DFT results

Task: estimate the PBEsol result for Ge<sub>Ga</sub> in Hf<sub>4</sub>AuGaN<sub>2</sub> [#187] (substituted fraction x = 1/4).
Answer: density of states within about 0.4 eV of the Fermi energy 0.370 states/eV per atom

Q: What does LAK give for MgLaAg [P-62m]?
A: The density of states within about 0.4 eV of the Fermi energy is 0.902 states/eV per atom.

Q: What does r2SCAN give for W<sub>Nb</sub> in niobium hemicarbide [#164] (substituted fraction x = 1/18)?
A: The density of states within about 0.4 eV of the Fermi energy is 0.384 states/eV per atom.

Task: estimate the r2SCAN+SOC result for neutral Zn<sub>Ti</sub> (site 2 of 5) in Ti<sub>12</sub>ZnGa<sub>3</sub> [#123] (32-site supercell).
Answer: density of states within about 0.4 eV of the Fermi energy 1.016 states/eV per atom

Q: What does optB88-vdW give for neutral V<sub>Ta</sub> in ordered HfTa<sub>0.5</sub>Nb<sub>0.5</sub>C<sub>2</sub> [#166] (32-site supercell) (remark: doubtful: the average over energy may be far from the value at the Fermi level itself, and can even change the other way)?
A: The density of states within about 0.4 eV of the Fermi energy is 0.305 states/eV per atom.

Task: estimate the rMS-RPBEl result for Si<sub>Al</sub> in Nb<sub>4</sub>AlC<sub>2</sub>P [#187] (substituted fraction x = 1/4).
Answer: density of states within about 0.4 eV of the Fermi energy 0.371 states/eV per atom

Task: estimate the HSE06 result for neutral V<sub>Ag</sub> (site 1 of 2) in silver antimony ditelluride [#164] (36-site supercell).
Answer: density of states within about 0.4 eV of the Fermi energy 0.432 states/eV per atom

Q: What does PBEsol give for Cd substituting for Ga (8-fold site) in Sr2Pt4PdGa3 [P-4m2] (1 in 12)?
A: The density of states within about 0.4 eV of the Fermi energy is 0.403 states/eV per atom.

Task: estimate the r2SCAN result for neutral Ba<sub>i</sub> in ordered Ba<sub>0.5</sub>Sr<sub>0.5</sub>PdGa [#164] (24-site supercell).
Answer: density of states within about 0.4 eV of the Fermi energy 0.611 states/eV per atom

Task: estimate the PBEsol result for neutral Zr<sub>Pt</sub> in Zr<sub>6</sub>PtPd [#200] (32-site supercell).
Answer: density of states within about 0.4 eV of the Fermi energy 1.168 states/eV per atom

Task: estimate the r2SCAN result for Pd<sub>Ir</sub> in VIrAl<sub>2</sub> [#225] (substituted fraction x = 1/8).
Answer: density of states within about 0.4 eV of the Fermi energy 0.381 states/eV per atom, spin polarisation near the Fermi level 44.93 %, cell spin magnetic moment 22.88 μ_B and largest single-site spin moment (m<sub>max</sub>) 2.390 μ_B

Q: What does HSE06 give for Zn<sub>Si</sub> (9-fold site) in ScRh<sub>3</sub>Si<sub>7</sub> [#167] (substituted fraction x = 1/28)?
A: The density of states within about 0.4 eV of the Fermi energy is 0.109 states/eV per atom.

Q: What does r2SCAN give for a neutral C interstitial in YCu4Ga8 [C2/m] (26-atom cell)?
A: The density of states within about 0.4 eV of the Fermi energy is 0.253 states/eV per atom.

Q: What does HSE06 give for neutral V<sub>Pt</sub> in Ca<sub>3</sub>Pt<sub>2</sub>Rh<sub>2</sub>Ge<sub>4</sub> [#71] (33-site supercell)?
A: The density of states within about 0.4 eV of the Fermi energy is 0.316 states/eV per atom.

Q: What does PBEsol give for Zr<sub>5</sub>TeS<sub>3</sub> [#8]?
A: The density of states within about 0.4 eV of the Fermi energy is 0.636 states/eV per atom and the mixing enthalpy with respect to I4/m Zr<sub>5</sub>Te<sub>4</sub> and I4/m Zr<sub>5</sub>S<sub>4</sub> is 8.807 meV/atom.

Task: estimate the OFR2 result for Sr<sub>2</sub>ScTiO<sub>6</sub> [#225].
Answer: density of states within about 0.4 eV of the Fermi energy 0.538 states/eV per atom

Q: What does PBEsol give for ordered AlAs<sub>0.5</sub>Sb<sub>0.5</sub> [#38]?
A: The density of states within about 0.4 eV of the Fermi energy is 0.334 states/eV per atom.

Q: What does MS1 give for Cd<sub>Cu</sub> (next to 4 Cu, 2 Fe and 8 Hf) in Hf<sub>4</sub>FeCu<sub>3</sub> [#47] (substituted fraction x = 1/12) (remark: doubtful: the cells may differ in a second way, such as a distortion that only some of them made, so their differences needn't come from the stated change)?
A: The density of states within about 0.4 eV of the Fermi energy is 0.720 states/eV per atom.

Q: What does r2SCAN+rVV10 give for Hf substituting for Co in hcp Co [P63/mmc] (1 in 36)?
A: The density of states within about 0.4 eV of the Fermi energy is 0.846 states/eV per atom, the spin polarisation near the Fermi level is -66.57 % and the largest single-site spin moment (m<sub>max</sub>) is 1.899 μ_B.

Q: What does HSE06 give for Ba<sub>La</sub> in La<sub>2</sub>Ni<sub>2</sub>Au [#65] (dopant: Ba, 8.33%)?
A: The density of states within about 0.4 eV of the Fermi energy is 0.531 states/eV per atom.

Task: estimate the PBEsol result for neutral C<sub>Si</sub> (site 2 of 2) in TiMoSi<sub>2</sub>C<sub>4</sub> [#156] (32-site supercell).
Answer: density of states within about 0.4 eV of the Fermi energy 0.369 states/eV per atom

Task: estimate the HSE06 result for neutral Ru<sub>Al</sub> (13-fold site) in RuGa<sub>2</sub>Al<sub>6</sub> [#157] (27-site supercell).
Answer: density of states within about 0.4 eV of the Fermi energy 0.270 states/eV per atom

Task: estimate the LDA result for rock-salt zirconium(III) nitride.
Answer: density of states within about 0.4 eV of the Fermi energy 0.312 states/eV per atom

Q: What does MGGAC give for BaMgCuSe<sub>3</sub> [#63]?
A: The density of states within about 0.4 eV of the Fermi energy is 0.659 states/eV per atom.

Task: estimate the HSE06 result for Cd<sub>Au</sub> in Sc<sub>3</sub>NiAu<sub>2</sub> [#123] (substituted fraction x = 1/8).
Answer: density of states within about 0.4 eV of the Fermi energy 0.532 states/eV per atom

Task: estimate the LDA result for neutral V<sub>Y</sub> (next to 3 As, 1 P and 2 Se) in Y<sub>8</sub>As<sub>4</sub>PSe<sub>3</sub> [#166] (32-site supercell).
Answer: density of states within about 0.4 eV of the Fermi energy 0.199 states/eV per atom

Q: What does r2SCAN+SOC give for BaPt<sub>4</sub>In [#216] (remark: doubtful)?
A: The density of states within about 0.4 eV of the Fermi energy is 0.390 states/eV per atom.

Q: What does HSE06 give for a neutral Nb-on-Si antisite in Nb4C2SiSn [P-6m2] (32-atom cell)?
A: The density of states within about 0.4 eV of the Fermi energy is 0.407 states/eV per atom.

Task: estimate the r2SCAN result for neutral V<sub>Ag</sub> in RuAg<sub>2</sub>Zn<sub>5</sub> [#69] (32-site supercell).
Answer: density of states within about 0.4 eV of the Fermi energy 0.333 states/eV per atom

Task: estimate the HSE06 result for Mo<sub>Hf</sub> (site 2 of 2) in Hf<sub>2</sub>Zr<sub>2</sub>WC<sub>5</sub> [#160] (substituted fraction x = 1/6) (remark: doubtful: the cells may differ in a second way, such as a distortion that only some of them made, so their differences needn't come from the stated change).
Answer: density of states within about 0.4 eV of the Fermi energy 0.181 states/eV per atom

Q: What does HSE06 give for neutral V<sub>Ti</sub> (site 2 of 2) in ordered Zr<sub>0.5</sub>Ti<sub>1.5</sub>N [#38] (24-site supercell)?
A: The density of states within about 0.4 eV of the Fermi energy is 0.394 states/eV per atom.

Task: estimate the r2SCAN result for Zr<sub>Ta</sub> (site 1 of 2) in HfTi<sub>2</sub>TaN<sub>4</sub> [#156] (dopant: Zr, 25%).
Answer: density of states within about 0.4 eV of the Fermi energy 0.354 states/eV per atom